DFT results

SiHSiH(a) → 2 SiH(a) over Rh(100) / harmonic transition-state theory on r2SCAN+rVV10//rev-vdW-DF2 (remark: the same calculation in rev-vdW-DF2 missed its lab check on barriers) / log10 of the backward rate constant in s⁻¹ (300 °C, per site at unit coverages): 1.6
free-standing SnO2(110) thin film (rutile, P42/mnm, 2 cation layers), bare / r2SCAN+rVV10 (remark: not checked against measurements; the k-mesh can miss a band edge) / ionisation energy (mean of both faces): 8.09 eV / electron affinity (mean of both faces): 6.37 eV / calculated band gap (counting any surface states): 1.7 eV
reaction SiOC(CH3)(CHC(CH3)(O))* → acac* + Si* on Co/Si-terminated CoSi2(110), acac: acetylacetonate / harmonic transition-state theory on RPBE//rev-vdW-DF2 / log10 of the forward rate constant in s⁻¹ (200 °C): 3.5 / log10 of the forward rate constant in s⁻¹ (300 °C): 4.9 / log10 of the forward rate constant in s⁻¹ (400 °C): 6.0 / log10 of the backward rate constant in s⁻¹ (300 °C, per site at unit coverages): 5.4
HfB2 [No. 191], V in solid solution, rich limits set by the pure elements or spontaneous vacancies, ignoring other compounds / optB86b-vdW on r2SCAN geometries (remark: the same calculation in r2SCAN missed its lab check; may not be converged with the cell's size; this route is in doubt) / equilibrium activation energy of diffusion by Hf vacancies, from its most stable site (Hf-rich): 10.39 eV / equilibrium activation energy of diffusion by Hf vacancies, from its most stable site (B-rich): 7.26 eV